DFT results

## PbSnSSe (space group R3m)
GGA-PBEsol results
reciprocal of the direction-averaged inverse hole effective mass: 0.576 mₑ

## Ga2AlN3 (space group P63mc), +2.25% shear strain between [0001] and [11-20]
GGA-PBEsol results
reciprocal of the direction-averaged inverse hole effective mass: 0.557 mₑ
strain-induced change in total energy: 1.675 meV/atom
shearing stress: 2.154 GPa